InGaTeSe [P2/m]; PET-OMat-S (machine-learned potential); volume 26.5 Å³ per atom
CdCo4O5 [I-4m2]; r2SCAN; density of states within about 0.2 eV of the Fermi level 0.236 states/eV per atom; spin polarisation near the Fermi level -84.82 %; largest spin moment on one atom 2.632 μB
Hf2TiSe6, 2D sheet; r2SCAN; lattice constant a 3.707 Å; lattice constant b 19.24 Å; mean distance to the nearest neighbour 2.612 Å; height between the outermost atoms 3.146 Å; shortest distance from Hf to its first shell of neighbours 2.642 Å; longest distance from Hf to its first shell of neighbours 2.683 Å
cubic perovskite SrMnO3, same cell size and shape as SrVO3; PBEsol (remark: doubtful); density of states within about 0.2 eV of the Fermi level 0.303 states/eV per atom; spin polarisation near the Fermi level 95.86 %